First-principles data

Q: What does SevenNet-0 (machine-learned potential) give for Ag4 Ba1 Mg2 (space group No. 139)?
A: The atomic volume is 23.2 A^3/atom.

Task: estimate the DFT-r2SCAN result for Fe1 P1 Ta4 (space group No. 124) (-2.4% isotropic strain within the (001) plane).
Answer: atomic volume 15.2 A^3/atom